Ti2PtGa (P4/mmm) by r2SCAN meta-GGA → average QTAIM charge of Ti 1.24 e, average QTAIM charge of Pt -1.97 e, average QTAIM charge of Ga -0.50 e
vanadium(IV) oxide(M2) by r2SCAN+U → average QTAIM charge of V 2.24 e, average QTAIM charge of O -1.12 e